Task: estimate the LAK on r2SCAN geometries result for an O atom (bonded to 1 In, 1 Ga and 1 Zn at 1.83 to 2.05 Å) in a-InGaZnO4 at a low density of 5.24 g/cm³ (defect-free, quenched sample 8) (remark: such values missed their lab check; a learned potential made the glass).
Answer: quadrupole coupling C_Q of ¹⁷O 4.37 MHz

Task: estimate the one-shot HSE06 on r2SCAN+rVV10 orbitals and geometries result for free-standing GeO2(001) (α-PbO2-type parent phase, Pbcn, No. 60, thickness of 4 cation layers) (indexed on a 4.3 × 5.3 × 4.8 Å cell, bare) (remark: not checked against measurements; it may have no barrier to the lower form; only metastable; the k-mesh can miss a band edge).
Answer: ionisation energy (mean of both faces) 9.03 eV, electron affinity (mean of both faces) 5.82 eV and theoretical band gap (counting any surface states) 3.21 eV